Computed values

Q: What does r2SCAN on r2SCAN+rVV10 geometries give for a surface Ru atom (bonded to H, O and 9 Ru; 1.1 Å below the adsorbate-free surface's top heavy atom; one of 3 alike) beside reacted HCl (split into Cl (on Ru) and H (on Ru)) on Ru(0001) surface with a 1/4 ML p(2×2) oxygen adlayer in hcp hollow sites (at a coverage of 0.99/nm²) (remark: other products may be lower)?
A: The Bader charge of Ru (ground state) is 0.30 e and the Bader charge of Ru (with the core hole, counting its charge) is -0.03 e.

Q: What does r2SCAN on r2SCAN+rVV10 geometries give for a surface Ru atom (bonded to 6 Al and 4 Ru, and to O of the adsorbate; 0.1 Å above the adsorbate-free surface's top heavy atom) beside intact adsorbed iPrOH on pristine RuAl (110) facet (at a coverage of 1.00/nm²)?
A: The Bader charge of Ru (ground state) is -1.53 e and the Bader charge of Ru (with the core hole, counting its charge) is -1.38 e.